[vdW-DF] Ru₂CuO₆(100) surface (P4₂/mnm, no. 136), 4.5 Å slab: computed energy band gap = 0.00 eV